First-principles data

HfZrO4 in #7, aluminum–tungsten defect pair (AlHf–WHf), polar orthorhombic phase, Hf and Zr in alternate (001) planes, charge 0, spin 1/2, about C1 symmetry, nucleus: O with 1 W at 2.04 Å, 2 Zr at 2.15 to 2.34 Å and 1 Hf at 2.31 Å, 2.04 Å from the atom with the most spin by r²SCAN on HSE06 geometries -> eQV_zz/h at the ¹⁷O nucleus -2.01 MHz, ∫(ρ↑ − ρ↓) dV over the atom's Voronoi cell 0.042 electrons
monoclinic HfO2, tin–tin defect pair (SnHf–SnHf), charge +1, spin 1/2, about C1 symmetry, nucleus: O with 3 Hf at 2.04 to 2.19 Å, 2.65 Å from the atom with the most spin by r²SCAN on HSE06 geometries -> eQV_zz/h at the ¹⁷O nucleus -2.02 MHz, ∫(ρ↑ − ρ↓) dV over the atom's Voronoi cell 0.106 electrons
alpha-Al2O3 in R-3c, interstitial Ag, charge 0, spin 1/2, about C3 symmetry, nucleus: O with 4 Al at 1.78 to 2.10 Å, 1.78 Å from the atom with the most spin, mean of 3 alike by r²SCAN on HSE06 geometries (remark: this charge is never the stable one) -> eQV_zz/h at the ¹⁷O nucleus 2.76 MHz, ∫(ρ↑ − ρ↓) dV over the atom's Voronoi cell 0.019 electrons
HfSiO4 in I41/amd, Sc on Hf's site, charge +1, spin 1, about C1 symmetry, nucleus: O with 1 Si at 1.60 Å, 1 Hf at 2.19 Å and 1 Sc at 2.29 Å, 2.73 Å from the atom with the most spin by PBEsol on HSE06 geometries (remark: a lower, rearranged state exists; the sign means little, as η is near 1) -> eQV_zz/h at the ¹⁷O nucleus 2.65 MHz
monoclinic ZrO2, tungsten on the zirconium site (WZr), charge +1, spin 1/2, about C1 symmetry, nucleus: O with 1 W at 2.09 Å and 3 Zr at 2.20 to 2.32 Å, 2.09 Å from the atom with the most spin by r²SCAN on HSE06 geometries -> eQV_zz/h at the ¹⁷O nucleus -2.57 MHz, ∫(ρ↑ − ρ↓) dV over the atom's Voronoi cell 0.043 electrons